Computed values

[DFT (r2SCAN)] BeZn2Si3As6(001) surface (C2) (remark: may be polar): E_surf = 1.1 J/m²
[DFT (PBEsol)] ZnTeO4 (P2/c): calculated bandgap energy = 0.8 eV